Simulation summary

Task: estimate the PET-MAD-S 1.6 (machine-learned potential) result for a neutral Hf vacancy in Hf2NbC3 (I4/mmm) (30-atom cell, from the pure elements).
Answer: formation enthalpy 7.7 eV